DFT results

Q: What does r2SCAN give for ternesite (Ca5Si2O8(SO4))?
A: The hole Frohlich coupling is 13.4.

Q: What does r2SCAN give for Mg3Nb2O8 (Cmce)?
A: The hole Frohlich coupling is 6.30.

Task: estimate the r2SCAN result for Be2SeS (I-42d, tetragonal).
Answer: hole Frohlich coupling 0.678, hole polaron binding 53 meV and hole polaron mass 0.81 m_e

Task: estimate the r2SCAN+rVV10 and r2SCAN result for CsGaS2-mC16.
Answer: hole Frohlich coupling 5.65

Q: What does r2SCAN give for Zn4SeS3 (R3m, rhombohedral)?
A: The hole Frohlich coupling is 1.11, the hole polaron binding is 44 meV and the hole polaron mass is 1.1 m_e.

Q: What does r2SCAN+rVV10 and r2SCAN give for K2NaInAs2 (Ibam, orthorhombic)?
A: The hole Frohlich coupling is 1.84 and the hole polaron binding is 40 meV.